DFT results

CrVN2 [P6_3/mmc] by DFT (PBE) (remark: doubtful) -> DOS within ~0.2 eV of EF 0.431 states/eV per atom
rock-salt TiN [Fm-3m] by DFT (r2SCAN) -> DOS within ~0.2 eV of EF 0.412 states/eV per atom, mean magnitude of the group velocity on the Fermi surface 7.244 10⁵ m/s